DFT results

Crystal	System	Theory	Open-circuit longitudinal sound velocity along the c axis [km/s]
wurtzite Al0.67Sc0.33N doped with 8.33% La on the cation sites	fully relaxed Al28Sc16La4N48 supercell, one special quasi-random structure	r2SCAN+rVV10	8.19